DFT results

r²SCAN gives Bi on Ti's site in Ti2N (P42/mnm) (remark: not checked against measurements) a solution energy of Bi relative to bulk Bi and bulk Ti of 5.66 eV.
PBEsol on r2SCAN geometries predicts that an Cd atom inserted into amorphous Si3N4 (charge q = +1, E_F − E_VBM = E_g/2, mean of the per-cell minimum-energy sites) (remark: not checked against measurements; a learned potential made the glass; the guest binds to a flaw of the glass in some cells; charge or spin leaves the guest in some cells) has an E_sol (ref. bulk Cd) of 1.82 eV and an insertion energy relative to an isolated Cd atom of 0.62 eV.
r2SCAN+rVV10 on rescaled r2SCAN geometries gives N trapped at a vacancy of C in WC (P-6m2) (N next to 6 W and 2 C, including the vacancy's formation, N taken from NH3 with release of H2, removed C referred to the pure element) (remark: not checked against measurements) a heat of solution without zero-point correction of -0.31 eV and an energy of solution corrected for zero-point vibrations using r2SCAN frequencies of -0.72 eV.
r²SCAN gives potassium at a substitutional site in hexagonal ruthenium metal (P63/mmc) (remark: not checked against measurements) a dissolution energy of K, referenced to bulk K of 6.61 eV.
PBEsol on r2SCAN geometries predicts that hafnium at the molybdenum position in tetragonal molybdenum disilicide (I4/mmm) (chemical potentials bounded by the elemental phases or spontaneous vacancy formation, competing compounds not considered) (remark: not checked against measurements; may not be converged with the cell's size) has a defect formation energy of dissolved Hf, Mo-rich chemical potentials, bulk Hf reference of 1.06 eV and a defect formation energy of dissolved Hf, Si-rich chemical potentials, bulk Hf reference of -0.74 eV.
PBEsol on r2SCAN geometries gives Cd on Nb's site in Nb2N (P-31m) (remark: not checked against measurements) a solution energy of Cd relative to bulk Cd and bulk Nb of 3.18 eV.
optB86b-vdW on r2SCAN geometries gives iron at the silicon position in cubic trinickel silicide (Pm-3m) (remark: not checked against measurements) a solution energy of Fe relative to bulk Fe and bulk Si of 1.90 eV.
PBEsol on r2SCAN geometries predicts that gold at the molybdenum position in orthorhombic dimolybdenum carbide (Pbcn) (remark: not checked against measurements) has a solution energy of Au relative to bulk Au and bulk Mo of 2.93 eV.
PBEsol on rescaled r2SCAN geometries gives F bound to the Si vacancy in tetragonal tungsten disilicide (I4/mmm) (1 W and 4 Si around F, counting Si vacancy formation relative to pure Si, F supplied by HF with loss of H2) (remark: not checked against measurements; vacancy energies converge slowly with the cell's size in this crystal) a heat of solution without zero-point correction of 3.66 eV and an energy of solution corrected for zero-point vibrations using r2SCAN frequencies of 3.59 eV.
optB86b-vdW on r2SCAN geometries predicts that zirconium at the aluminum position in cubic Mo3Al (Pm-3n) (chemical potentials bounded by the elemental phases or spontaneous vacancy formation, competing compounds not considered) (remark: not checked against measurements) has a defect formation energy of dissolved Zr, Mo-rich chemical potentials, bulk Zr reference of 0.96 eV and a defect formation energy of dissolved Zr, Al-rich chemical potentials, bulk Zr reference of 1.87 eV.
PBEsol on r2SCAN geometries gives Bi on C's site in W2C (P-31m) (the lowest of the inequivalent sites) (remark: not checked against measurements) a heat of solution of bismuth (references: bulk Bi, diamond-phase carbon) of 9.27 eV.
PBEsol on r2SCAN geometries predicts that hafnium at the niobium position in tetragonal niobium trialuminide (I4/mmm) (chemical potentials bounded by the elemental phases or spontaneous vacancy formation, competing compounds not considered) (remark: not checked against measurements) has a defect formation energy of dissolved Hf, Nb-rich chemical potentials, bulk Hf reference of 0.27 eV and a defect formation energy of dissolved Hf, Al-rich chemical potentials, bulk Hf reference of -1.43 eV.
r²SCAN gives P bound to the N vacancy in orthorhombic molybdenum mononitride (Pnma) (6 Mo and 6 N around P, counting N vacancy formation relative to pure N, P supplied by PH3 with loss of H2) (remark: not checked against measurements; the defect's cell may have distorted, which slightly raises its energy) a heat of solution without zero-point correction of 2.32 eV and a ZPE-corrected solution energy of 2.16 eV.
PBEsol on r2SCAN geometries predicts that potassium at the aluminum position in tetragonal Ru2Al3 (I4/mmm) (most stable of the symmetry-inequivalent sites, chemical-potential limits from the pure elements or the onset of spontaneous vacancies, other compounds neglected) (remark: not checked against measurements) has a defect formation energy of dissolved K, Ru-rich chemical potentials, bulk K reference of 5.31 eV and a defect formation energy of dissolved K, Al-rich chemical potentials, bulk K reference of 6.43 eV.
r²SCAN predicts that interstitial F in Re (P63/mmc) (most stable site, F next to 4 Re, F taken from HF with release of H2) (remark: not checked against measurements) has a heat of solution without zero-point correction of 4.57 eV and a ZPE-corrected solution energy of 4.56 eV.
r²SCAN predicts that cadmium at the silicon position in orthorhombic titanium monosilicide (Pnma) (remark: not checked against measurements) has a solution energy of Cd relative to bulk Cd and bulk Si of 2.68 eV.
RPBE on r2SCAN geometries predicts that silicon at the iridium position in tetragonal iridium dioxide (P42/mnm) (chemical potentials bounded by the elemental phases or spontaneous vacancy formation, competing compounds not considered) (remark: not checked against measurements) has a defect formation energy of dissolved Si, Ir-rich chemical potentials, bulk Si reference of -4.22 eV and a defect formation energy of dissolved Si, O-rich chemical potentials, bulk Si reference of -6.04 eV.
RPBE on r2SCAN geometries predicts that an interstitial lithium atom in hexagonal niobium disilicide (P6222) (remark: not checked against measurements) has a dissolution energy of Li, referenced to bulk Li of 2.39 eV.
PBEsol on r2SCAN geometries predicts that an Ni atom inserted into amorphous ZrO2 (charge q = +1, E_F − E_VBM = E_g/2, mean of the per-cell minimum-energy sites) (remark: not checked against measurements; a learned potential made the glass) has an E_sol (ref. bulk Ni) of 0.83 eV and an insertion energy relative to an isolated Ni atom of -4.63 eV.
RPBE on rescaled r2SCAN geometries gives an interstitial chlorine atom in cubic tungsten mononitride (Pm-3m) (ground-state site, kick-out geometry with Cl on the N site, Cl neighbors: 4 W and 8 N, matrix N shifted off-lattice, Cl source gas: Cl2) (remark: not checked against measurements; the lowest interstitial has a host atom off its site, which may take a high barrier to reach; in the undisturbed crystal it would dissolve less, bind to vacancies much more strongly and perhaps move faster) a heat of solution without zero-point correction of 3.61 eV and an energy of solution corrected for zero-point vibrations using r2SCAN frequencies of 3.66 eV.
r²SCAN predicts that niobium at the aluminum position in hexagonal Ti2AlN (P63/mmc) (remark: not checked against measurements) has a solution energy of Nb relative to bulk Nb and bulk Al of 1.13 eV.
r²SCAN gives an extra Ga atom in hydrogenated amorphous silicon carbonitride (SiCN:H) with 21% H (charge +3, Fermi level at mid-gap, mean over cells' lowest sites) (remark: not checked against measurements; the glass is a bond-switching model; the guest binds to a flaw of the glass in some cells; the glass settled further in some cells) an E_sol (ref. bulk Ga) of 3.54 eV and an insertion energy relative to an isolated Ga atom of 0.71 eV.
PBEsol on rescaled r2SCAN geometries gives C bound to the Ru vacancy in tetragonal ruthenium(IV) oxide (P42/mnm) (C coordinated by 3 O, vacancy formation energy included, referenced to diamond and elemental Ru) (remark: not checked against measurements; run without spin, though r2SCAN would give the crystal moments) a heat of solution without zero-point correction of 2.01 eV.
PBEsol on rescaled r2SCAN geometries gives Br bound to the Ni vacancy in orthorhombic dinickel silicide (Pnma) (the inequivalent Ni site giving the lowest value, Br bonded to 9 Ni and 1 Si, one Si displaced from its own site to one of the Ni sites, inclusive of vacancy creation, Br chemical potential from Br2 gas, extracted Ni referred to pure Ni) (remark: not checked against measurements) a heat of solution without zero-point correction of 5.29 eV and an energy of solution corrected for zero-point vibrations using r2SCAN frequencies of 5.31 eV.